DFT results

A Hf-on-C substitution in 4H-SiC (4H, neutral Hf_C(h), relaxed off-center, Hf_i–V_C-like) was studied in r²SCAN, where its Hf off-site displacement Δr equals 1.07 Å.

A Hf-on-In substitution in zincblende InP (charge state +1) was studied in r²SCAN, where its Hf off-site displacement Δr equals 0.01 Å.